Computed values

DFT-HSE06 run on ordered Mg₀.₁₂₅Zn₀.₈₇₅Se (space group F4̄3m, #216), N-on-Se substitution, on the 16e position, fractional coordinates 0.13, 0.13, 0.13 (remark: further charges may be stable) finished: (0/−1) defect level above the top of the valence band = 0.13 eV, (0/−1) defect level below the bottom of the conduction band = 2.36 eV
DFT-HSE06 run on Y3TaO7 (space group C2221), Fe on Ta's site finished: (+1/0) defect level above the top of the valence band = 0.52 eV, (+1/0) defect level below the bottom of the conduction band = 4.63 eV, (0/−1) defect level above the top of the valence band = 0.88 eV, (0/−1) defect level below the bottom of the conduction band = 4.27 eV, (−1/−2) defect level above the top of the valence band = 1.41 eV, (−1/−2) defect level below the bottom of the conduction band = 3.74 eV